Simulation summary

Compound; Case; Theory; Remark; Defect segregation energy E_seg, referenced to the same defect in bulk silicon (negative if bound) [eV]
diffusion of the Ge interstitial or interstitialcy along the Σ5 (210)[001] symmetric tilt grain boundary in diamond-cubic Si; charge 0; r²SCAN; not checked against measurements; -1.48